Computed values

| Crystal | Space group | System | Functional | Mean separation of the defect's nitrogen atom from 4 neighbouring zinc atoms [Å] |
|---|---|---|---|---|
| wurtzite ZnO | P63mc | N on O's site, charge 0, Cs but nearly C3v symmetry | PBEsol at r²SCAN's lattice | 1.929 |